{"formula": "In7GaSe8", "sg": "R3m", "xc": "rVV10", "lowest zone-center optical phonon frequency (negative if imaginary) [cm⁻¹]": 38.88}
{"formula": "W6Ni7", "sg": "R-3m", "xc": "SevenNet-0 (machine-learned potential)", "lowest zone-center optical phonon frequency (negative if imaginary) [cm⁻¹]": 64.73}
{"formula": "MnNiS4", "sg": "C2/m", "xc": "rVV10", "lowest zone-center optical phonon frequency (negative if imaginary) [cm⁻¹]": 117.1}
{"formula": "HfZrGa2", "sg": "I41md", "xc": "MACE-MPA-0 (machine-learned potential)", "lowest zone-center optical phonon frequency (negative if imaginary) [cm⁻¹]": 53.39}
{"formula": "Ta4Ir", "sg": "I4/m", "xc": "PET-MAD-S 1.6 (machine-learned potential)", "lowest zone-center optical phonon frequency (negative if imaginary) [cm⁻¹]": 79.62}
{"formula": "Ru2NiCu", "sg": "P4/mmm", "xc": "PBEsol", "lowest zone-center optical phonon frequency (negative if imaginary) [cm⁻¹]": 120.8}
{"formula": "MoPd3", "sg": "I4/mmm", "xc": "SevenNet-0 (machine-learned potential)", "lowest zone-center optical phonon frequency (negative if imaginary) [cm⁻¹]": 78.96}
{"formula": "MnCoAlB2", "sg": "Amm2", "xc": "PBEsol", "lowest zone-center optical phonon frequency (negative if imaginary) [cm⁻¹]": 187.2}
{"formula": "CaAg2GaS4", "sg": "I-42m", "xc": "MACE-MPA-0 (machine-learned potential)", "lowest zone-center optical phonon frequency (negative if imaginary) [cm⁻¹]": 27.31}
{"formula": "Au5Zn4Al", "sg": "P4/mmm", "xc": "PBEsol", "lowest zone-center optical phonon frequency (negative if imaginary) [cm⁻¹]": 34.12}
{"formula": "SrPbSe2", "sg": "R-3m", "xc": "SevenNet-0 (machine-learned potential)", "lowest zone-center optical phonon frequency (negative if imaginary) [cm⁻¹]": 39.68}
{"formula": "InAuNiSn", "sg": "C2/m", "xc": "MACE-MPA-0 (machine-learned potential)", "lowest zone-center optical phonon frequency (negative if imaginary) [cm⁻¹]": 52.72}
{"formula": "Sr5N2S2", "sg": "C2/m", "xc": "PET-OMAD-S (machine-learned potential)", "lowest zone-center optical phonon frequency (negative if imaginary) [cm⁻¹]": 62.14}
{"formula": "La2Pt3NiIn2", "sg": "P3m1", "xc": "PET-OMat-S (machine-learned potential)", "lowest zone-center optical phonon frequency (negative if imaginary) [cm⁻¹]": 49.11}
{"formula": "Ti3IrCo2", "sg": "P4/mmm", "xc": "MACE-MPA-0 (machine-learned potential)", "remark": "doubtful: it relaxed to a cell whose proportions differ from the given one's by over 8%", "lowest zone-center optical phonon frequency (negative if imaginary) [cm⁻¹]": 78.04}
{"formula": "Ti6Pb2O", "sg": "P-3m1", "xc": "PBEsol", "lowest zone-center optical phonon frequency (negative if imaginary) [cm⁻¹]": 81.74}
{"formula": "Fe4CoPdNi2", "sg": "I4mm", "xc": "PBEsol", "lowest zone-center optical phonon frequency (negative if imaginary) [cm⁻¹]": 129.0}
{"formula": "Fe2Pd7", "sg": "Fmmm", "xc": "EAM (force field)", "lowest zone-center optical phonon frequency (negative if imaginary) [cm⁻¹]": 101.2}
{"formula": "Pd2CuIn", "sg": "P3m1", "xc": "PBEsol", "lowest zone-center optical phonon frequency (negative if imaginary) [cm⁻¹]": 69.77}
{"formula": "TiSiSb", "sg": "P4/nmm", "xc": "PET-OMAD-S (machine-learned potential)", "lowest zone-center optical phonon frequency (negative if imaginary) [cm⁻¹]": 110.2}
{"formula": "ZrPd5Zn4", "sg": "P4/mmm", "xc": "SevenNet-0 (machine-learned potential)", "remark": "doubtful: it relaxed to a cell whose proportions differ from the given one's by over 8%", "lowest zone-center optical phonon frequency (negative if imaginary) [cm⁻¹]": 39.55}
{"formula": "Na2ThF6", "sg": "P-31m", "xc": "PET-MAD-S 1.6 (machine-learned potential)", "lowest zone-center optical phonon frequency (negative if imaginary) [cm⁻¹]": 82.54}
{"formula": "Zr3Au2In", "sg": "P4/mmm", "xc": "PET-OMAD-S (machine-learned potential)", "lowest zone-center optical phonon frequency (negative if imaginary) [cm⁻¹]": 57.45}
{"formula": "Zr3Pt2AuAl3", "sg": "P-62m", "xc": "PBEsol", "lowest zone-center optical phonon frequency (negative if imaginary) [cm⁻¹]": 82.02}
{"formula": "ZrWSi", "sg": "Pnma", "xc": "PET-MAD-S 1.6 (machine-learned potential)", "lowest zone-center optical phonon frequency (negative if imaginary) [cm⁻¹]": 111.9}
{"formula": "ScNi2Ge2", "sg": "I4/mmm", "xc": "SevenNet-l3i5 (machine-learned potential)", "lowest zone-center optical phonon frequency (negative if imaginary) [cm⁻¹]": 67.03}
{"formula": "Mn2Rh3Ge", "sg": "P-3m1", "xc": "MACE-MPA-0 (machine-learned potential)", "lowest zone-center optical phonon frequency (negative if imaginary) [cm⁻¹]": 109.7}
{"formula": "Ti2TaRu6Al3", "sg": "P-3m1", "xc": "PET-OMat-S (machine-learned potential)", "lowest zone-center optical phonon frequency (negative if imaginary) [cm⁻¹]": 86.92}
{"formula": "Ca3Mg2In2", "sg": "Immm", "xc": "PBEsol", "lowest zone-center optical phonon frequency (negative if imaginary) [cm⁻¹]": 39.69}
{"formula": "Cd2Hg3Te5", "sg": "Imm2", "xc": "MACE-MPA-0 (machine-learned potential)", "lowest zone-center optical phonon frequency (negative if imaginary) [cm⁻¹]": 24.14}
{"formula": "Pd2AuZn6", "sg": "P-62m", "xc": "PBEsol", "lowest zone-center optical phonon frequency (negative if imaginary) [cm⁻¹]": 22.16}
{"formula": "ZrRh2", "sg": "Pnma", "xc": "PBEsol", "lowest zone-center optical phonon frequency (negative if imaginary) [cm⁻¹]": 63.27}